Simulation summary

amorphous Ti40Al35C25 was studied in r2SCAN meta-GGA (remark: a learned potential made the glass; this method failed its lab check), where its thermal conductivity at 300 K equals 4.16 W m⁻¹ K⁻¹, its 300 K electronic heat conductivity λ_e equals 3.33 W m⁻¹ K⁻¹ and its κ_ph at 300 K equals 0.83 W m⁻¹ K⁻¹.
Within r2SCAN meta-GGA, Ti55Al27Nb18 metallic glass (at.%) (remark: a learned potential made the glass; some cells are partly ordered; this method failed its lab check) is found to have a thermal conductivity at 300 K of 4.68 W m⁻¹ K⁻¹, a 300 K electronic heat conductivity λ_e of 3.97 W m⁻¹ K⁻¹ and a κ_ph at 300 K of 0.71 W m⁻¹ K⁻¹.
a-W49Ni30N21 (at.%) was studied in r2SCAN meta-GGA (remark: a learned potential made the glass; this method failed its lab check), where its thermal conductivity at 300 K equals 4.49 W m⁻¹ K⁻¹, its 300 K electronic heat conductivity λ_e equals 3.98 W m⁻¹ K⁻¹ and its κ_ph at 300 K equals 0.51 W m⁻¹ K⁻¹.
Within r2SCAN meta-GGA, W71Mg29 metallic glass (at.%) (remark: a learned potential made the glass; the alloy has partly unmixed; some cells are partly ordered; this method failed its lab check) is found to have a thermal conductivity at 300 K of 4.85 W m⁻¹ K⁻¹, a 300 K electronic heat conductivity λ_e of 4.40 W m⁻¹ K⁻¹ and a κ_ph at 300 K of 0.44 W m⁻¹ K⁻¹.
a-Ni52W36N12 (at.%) was studied in r2SCAN meta-GGA (remark: a learned potential made the glass; this method failed its lab check), where its thermal conductivity at 300 K equals 5.08 W m⁻¹ K⁻¹, its 300 K electronic heat conductivity λ_e equals 4.55 W m⁻¹ K⁻¹ and its κ_ph at 300 K equals 0.53 W m⁻¹ K⁻¹.
amorphous Ni56Y36Si8 was studied in r2SCAN meta-GGA (remark: a learned potential made the glass; this method failed its lab check), where its thermal conductivity at 300 K equals 4.44 W m⁻¹ K⁻¹, its 300 K electronic heat conductivity λ_e equals 3.91 W m⁻¹ K⁻¹ and its κ_ph at 300 K equals 0.53 W m⁻¹ K⁻¹.
Within r2SCAN meta-GGA, W40Ni25Si10P25 metallic glass (at.%) (remark: a learned potential made the glass; this method failed its lab check) is found to have a thermal conductivity at 300 K of 3.78 W m⁻¹ K⁻¹, a 300 K electronic heat conductivity λ_e of 3.32 W m⁻¹ K⁻¹ and a κ_ph at 300 K of 0.47 W m⁻¹ K⁻¹.
Ni64Ir18P18 metallic glass (at.%) was studied in r2SCAN meta-GGA (remark: a learned potential made the glass; this method failed its lab check), where its thermal conductivity at 300 K equals 6.74 W m⁻¹ K⁻¹, its 300 K electronic heat conductivity λ_e equals 6.11 W m⁻¹ K⁻¹ and its κ_ph at 300 K equals 0.63 W m⁻¹ K⁻¹.
a-Mo36Si17N47 (at.%) was studied in r2SCAN meta-GGA (remark: a learned potential made the glass; this method failed its lab check), where its thermal conductivity at 300 K equals 2.00 W m⁻¹ K⁻¹, its 300 K electronic heat conductivity λ_e equals 1.36 W m⁻¹ K⁻¹ and its κ_ph at 300 K equals 0.64 W m⁻¹ K⁻¹.
Within r2SCAN meta-GGA, Cu72Nb28 metallic glass (at.%) (remark: a learned potential made the glass; the alloy has partly unmixed; this method failed its lab check) is found to have a thermal conductivity at 300 K of 6.64 W m⁻¹ K⁻¹, a 300 K electronic heat conductivity λ_e of 5.80 W m⁻¹ K⁻¹ and a κ_ph at 300 K of 0.83 W m⁻¹ K⁻¹.
Within r2SCAN meta-GGA, a-Ni50B40Mo10 (remark: a learned potential made the glass; this method failed its lab check) is found to have a thermal conductivity at 300 K of 4.93 W m⁻¹ K⁻¹, a 300 K electronic heat conductivity λ_e of 4.13 W m⁻¹ K⁻¹ and a κ_ph at 300 K of 0.80 W m⁻¹ K⁻¹.
Within r2SCAN meta-GGA, Cu71Zr29 metallic glass (at.%) (remark: a learned potential made the glass; this method failed its lab check) is found to have a thermal conductivity at 300 K of 5.37 W m⁻¹ K⁻¹, a 300 K electronic heat conductivity λ_e of 4.64 W m⁻¹ K⁻¹ and a κ_ph at 300 K of 0.74 W m⁻¹ K⁻¹.
a-W60Si40 was studied in r2SCAN meta-GGA (remark: a learned potential made the glass; this method failed its lab check), where its thermal conductivity at 300 K equals 4.28 W m⁻¹ K⁻¹, its 300 K electronic heat conductivity λ_e equals 3.82 W m⁻¹ K⁻¹ and its κ_ph at 300 K equals 0.46 W m⁻¹ K⁻¹.
a-Ti28Mg23Cu21N28 (at.%) was studied in r2SCAN meta-GGA (remark: a learned potential made the glass; the alloy has partly unmixed; some cells are partly ordered; this method failed its lab check), where its thermal conductivity at 300 K equals 3.54 W m⁻¹ K⁻¹, its 300 K electronic heat conductivity λ_e equals 2.94 W m⁻¹ K⁻¹ and its κ_ph at 300 K equals 0.60 W m⁻¹ K⁻¹.
Within r2SCAN meta-GGA, Ni67Si33 metallic glass (at.%) (remark: a learned potential made the glass; this method failed its lab check) is found to have a thermal conductivity at 300 K of 6.19 W m⁻¹ K⁻¹, a 300 K electronic heat conductivity λ_e of 5.38 W m⁻¹ K⁻¹ and a κ_ph at 300 K of 0.81 W m⁻¹ K⁻¹.
Zr50Ti19Si31 metallic glass (at.%) was studied in r2SCAN meta-GGA (remark: a learned potential made the glass; this method failed its lab check), where its thermal conductivity at 300 K equals 4.10 W m⁻¹ K⁻¹, its 300 K electronic heat conductivity λ_e equals 3.56 W m⁻¹ K⁻¹ and its κ_ph at 300 K equals 0.53 W m⁻¹ K⁻¹.
Within r2SCAN meta-GGA, Zr52.5Cu17.9Ni14.6Al10Ti5 metallic glass (at.%) (remark: a learned potential made the glass; this method failed its lab check) is found to have a thermal conductivity at 300 K of 4.77 W m⁻¹ K⁻¹, a 300 K electronic heat conductivity λ_e of 4.21 W m⁻¹ K⁻¹ and a κ_ph at 300 K of 0.56 W m⁻¹ K⁻¹.
Within r2SCAN meta-GGA, W67Si33 metallic glass (at.%) (remark: a learned potential made the glass; this method failed its lab check) is found to have a thermal conductivity at 300 K of 4.57 W m⁻¹ K⁻¹, a 300 K electronic heat conductivity λ_e of 4.08 W m⁻¹ K⁻¹ and a κ_ph at 300 K of 0.49 W m⁻¹ K⁻¹.
Mo54Ti10W6B30 metallic glass (at.%) was studied in r2SCAN meta-GGA (remark: a learned potential made the glass; this method failed its lab check), where its thermal conductivity at 300 K equals 5.51 W m⁻¹ K⁻¹, its 300 K electronic heat conductivity λ_e equals 4.88 W m⁻¹ K⁻¹ and its κ_ph at 300 K equals 0.63 W m⁻¹ K⁻¹.
Within r2SCAN meta-GGA, Ni50Al29Si9B12 metallic glass (at.%) (remark: a learned potential made the glass; some cells are partly ordered; this method failed its lab check) is found to have a thermal conductivity at 300 K of 4.99 W m⁻¹ K⁻¹, a 300 K electronic heat conductivity λ_e of 4.23 W m⁻¹ K⁻¹ and a κ_ph at 300 K of 0.76 W m⁻¹ K⁻¹.
Zr66Si34 metallic glass (at.%) was studied in r2SCAN meta-GGA (remark: a learned potential made the glass; this method failed its lab check), where its thermal conductivity at 300 K equals 4.18 W m⁻¹ K⁻¹, its 300 K electronic heat conductivity λ_e equals 3.67 W m⁻¹ K⁻¹ and its κ_ph at 300 K equals 0.50 W m⁻¹ K⁻¹.
Ni63Si20B17 metallic glass (at.%) was studied in r2SCAN meta-GGA (remark: a learned potential made the glass; this method failed its lab check), where its thermal conductivity at 300 K equals 5.31 W m⁻¹ K⁻¹, its 300 K electronic heat conductivity λ_e equals 4.49 W m⁻¹ K⁻¹ and its κ_ph at 300 K equals 0.82 W m⁻¹ K⁻¹.
W76Al24 metallic glass (at.%) was studied in r2SCAN meta-GGA (remark: a learned potential made the glass; some cells are partly ordered; this method failed its lab check), where its thermal conductivity at 300 K equals 4.83 W m⁻¹ K⁻¹, its 300 K electronic heat conductivity λ_e equals 4.35 W m⁻¹ K⁻¹ and its κ_ph at 300 K equals 0.48 W m⁻¹ K⁻¹.
Hf60Cu40 metallic glass was studied in r2SCAN meta-GGA (remark: a learned potential made the glass; this method failed its lab check), where its thermal conductivity at 300 K equals 4.24 W m⁻¹ K⁻¹, its 300 K electronic heat conductivity λ_e equals 3.80 W m⁻¹ K⁻¹ and its κ_ph at 300 K equals 0.44 W m⁻¹ K⁻¹.